{"formula": "tungsten difluoride dioxide", "sg": "No. 26", "case": "2D sheet, 2-layer", "xc": "DFT (PBE)", "CBM depth below vacuum [eV]": 6.80}
{"formula": "B2NP(11-20) surface", "sg": "No. 160", "case": "d_slab = 8.7 Å", "xc": "HSE06@PBE", "CBM depth below vacuum [eV]": 4.15}